1. GaPt<sub>4</sub>Sr<sub>2</sub>Si<sub>3</sub> in No. 115: DFT-r2SCAN volume-specific absorption cross-section σ<sub>abs</sub>/V of a small sphere in H₂O (400–700 nm) 29 μm²/μm³, volume-specific absorption cross-section σ<sub>abs</sub>/V of a small sphere in H₂O (700–1350 nm) 5.2 μm²/μm³
2. AgMg<sub>4</sub> in No. 139: DFT-r2SCAN volume-specific absorption cross-section σ<sub>abs</sub>/V of a small sphere in H₂O (400–700 nm) 5.7 μm²/μm³, volume-specific absorption cross-section σ<sub>abs</sub>/V of a small sphere in H₂O (700–1350 nm) 1.8 μm²/μm³
3. ordered InSb<sub>0.75</sub>As<sub>0.25</sub> in No. 215: r2SCAN+rVV10 volume-specific absorption cross-section σ<sub>abs</sub>/V of a small sphere in H₂O (400–700 nm) 8.4 μm²/μm³, volume-specific absorption cross-section σ<sub>abs</sub>/V of a small sphere in H₂O (700–1350 nm) 1.7 μm²/μm³
4. YPd in Cmcm: DFT-r2SCAN volume-specific absorption cross-section σ<sub>abs</sub>/V of a small sphere in H₂O (400–700 nm) 22 μm²/μm³, volume-specific absorption cross-section σ<sub>abs</sub>/V of a small sphere in H₂O (700–1350 nm) 7.1 μm²/μm³
5. RhYH<sub>3</sub> in No. 63: DFT-r2SCAN volume-specific absorption cross-section σ<sub>abs</sub>/V of a small sphere in H₂O (400–700 nm) 23 μm²/μm³, volume-specific absorption cross-section σ<sub>abs</sub>/V of a small sphere in H₂O (700–1350 nm) 2.5 μm²/μm³
6. La2Cu4GaSn3 in P-4m2: DFT-r2SCAN volume-specific absorption cross-section σ<sub>abs</sub>/V of a small sphere in H₂O (400–700 nm) 17 μm²/μm³, volume-specific absorption cross-section σ<sub>abs</sub>/V of a small sphere in H₂O (700–1350 nm) 7.5 μm²/μm³
7. Al<sub>3</sub>Au<sub>4</sub>La<sub>2</sub> in No. 64: DFT-r2SCAN volume-specific absorption cross-section σ<sub>abs</sub>/V of a small sphere in H₂O (400–700 nm) 19 μm²/μm³, volume-specific absorption cross-section σ<sub>abs</sub>/V of a small sphere in H₂O (700–1350 nm) 4.0 μm²/μm³
8. AuSc<sub>4</sub>GeO in No. 63: DFT-r2SCAN volume-specific absorption cross-section σ<sub>abs</sub>/V of a small sphere in H₂O (400–700 nm) 18 μm²/μm³, volume-specific absorption cross-section σ<sub>abs</sub>/V of a small sphere in H₂O (700–1350 nm) 6.0 μm²/μm³
9. VWIr6 in P-6m2: DFT-r2SCAN volume-specific absorption cross-section σ<sub>abs</sub>/V of a small sphere in H₂O (400–700 nm) 5.9 μm²/μm³, volume-specific absorption cross-section σ<sub>abs</sub>/V of a small sphere in H₂O (700–1350 nm) 2.7 μm²/μm³
10. ZnPd<sub>3</sub>La<sub>2</sub>Si<sub>4</sub> in No. 115: DFT-r2SCAN volume-specific absorption cross-section σ<sub>abs</sub>/V of a small sphere in H₂O (400–700 nm) 18 μm²/μm³, volume-specific absorption cross-section σ<sub>abs</sub>/V of a small sphere in H₂O (700–1350 nm) 7.9 μm²/μm³
11. Ga<sub>2</sub>Zn<sub>2</sub>Mg<sub>2</sub>Sr in No. 166: DFT-r2SCAN volume-specific absorption cross-section σ<sub>abs</sub>/V of a small sphere in H₂O (400–700 nm) 11 μm²/μm³, volume-specific absorption cross-section σ<sub>abs</sub>/V of a small sphere in H₂O (700–1350 nm) 4.4 μm²/μm³
12. Ir<sub>2</sub>La<sub>3</sub>Ge<sub>7</sub> in No. 65: DFT-r2SCAN volume-specific absorption cross-section σ<sub>abs</sub>/V of a small sphere in H₂O (400–700 nm) 14 μm²/μm³, volume-specific absorption cross-section σ<sub>abs</sub>/V of a small sphere in H₂O (700–1350 nm) 5.7 μm²/μm³
13. LaFe6Si6 in P6/mmm: DFT-r2SCAN volume-specific absorption cross-section σ<sub>abs</sub>/V of a small sphere in H₂O (400–700 nm) 12 μm²/μm³, volume-specific absorption cross-section σ<sub>abs</sub>/V of a small sphere in H₂O (700–1350 nm) 5.0 μm²/μm³
14. Ta<sub>2</sub>Ba<sub>3</sub>O<sub>7</sub> in No. 139: DFT-r2SCAN volume-specific absorption cross-section σ<sub>abs</sub>/V of a small sphere in H₂O (400–700 nm) 7.6 μm²/μm³, volume-specific absorption cross-section σ<sub>abs</sub>/V of a small sphere in H₂O (700–1350 nm) 44 μm²/μm³
15. Nb<sub>3</sub>Ti in No. 123: DFT-r2SCAN volume-specific absorption cross-section σ<sub>abs</sub>/V of a small sphere in H₂O (400–700 nm) 14 μm²/μm³, volume-specific absorption cross-section σ<sub>abs</sub>/V of a small sphere in H₂O (700–1350 nm) 3.8 μm²/μm³
16. CoTi<sub>2</sub> in No. 63: DFT-r2SCAN volume-specific absorption cross-section σ<sub>abs</sub>/V of a small sphere in H₂O (400–700 nm) 11 μm²/μm³, volume-specific absorption cross-section σ<sub>abs</sub>/V of a small sphere in H₂O (700–1350 nm) 4.4 μm²/μm³
17. Bi<sub>2</sub>Pd<sub>3</sub>Ca in No. 12: DFT-r2SCAN volume-specific absorption cross-section σ<sub>abs</sub>/V of a small sphere in H₂O (400–700 nm) 20 μm²/μm³, volume-specific absorption cross-section σ<sub>abs</sub>/V of a small sphere in H₂O (700–1350 nm) 6.4 μm²/μm³
18. MgHf3N4 in Pm-3m: DFT-r2SCAN volume-specific absorption cross-section σ<sub>abs</sub>/V of a small sphere in H₂O (400–700 nm) 48 μm²/μm³, volume-specific absorption cross-section σ<sub>abs</sub>/V of a small sphere in H₂O (700–1350 nm) 4.8 μm²/μm³
19. Bi<sub>3</sub>Pt<sub>4</sub>Sr<sub>2</sub>Sb in No. 115: r2SCAN+rVV10 volume-specific absorption cross-section σ<sub>abs</sub>/V of a small sphere in H₂O (400–700 nm) 22 μm²/μm³, volume-specific absorption cross-section σ<sub>abs</sub>/V of a small sphere in H₂O (700–1350 nm) 7.0 μm²/μm³
20. Ho<sub>4</sub>Sb<sub>3</sub> in No. 220: r2SCAN+rVV10 volume-specific absorption cross-section σ<sub>abs</sub>/V of a small sphere in H₂O (400–700 nm) 15 μm²/μm³, volume-specific absorption cross-section σ<sub>abs</sub>/V of a small sphere in H₂O (700–1350 nm) 9.2 μm²/μm³
21. InAuAg<sub>6</sub> in No. 187: DFT-r2SCAN volume-specific absorption cross-section σ<sub>abs</sub>/V of a small sphere in H₂O (400–700 nm) 24 μm²/μm³, volume-specific absorption cross-section σ<sub>abs</sub>/V of a small sphere in H₂O (700–1350 nm) 1.4 μm²/μm³
22. TaPt9Zn2 in P4/mmm: DFT-r2SCAN volume-specific absorption cross-section σ<sub>abs</sub>/V of a small sphere in H₂O (400–700 nm) 9.0 μm²/μm³, volume-specific absorption cross-section σ<sub>abs</sub>/V of a small sphere in H₂O (700–1350 nm) 3.5 μm²/μm³
23. CuIrLa<sub>2</sub>Ge<sub>4</sub> in No. 38: DFT-r2SCAN volume-specific absorption cross-section σ<sub>abs</sub>/V of a small sphere in H₂O (400–700 nm) 16 μm²/μm³, volume-specific absorption cross-section σ<sub>abs</sub>/V of a small sphere in H₂O (700–1350 nm) 5.8 μm²/μm³
24. ordered Sr<sub>0.5</sub>Ca<sub>0.5</sub>AgBi in No. 164: r2SCAN+rVV10 volume-specific absorption cross-section σ<sub>abs</sub>/V of a small sphere in H₂O (400–700 nm) 11 μm²/μm³, volume-specific absorption cross-section σ<sub>abs</sub>/V of a small sphere in H₂O (700–1350 nm) 1.8 μm²/μm³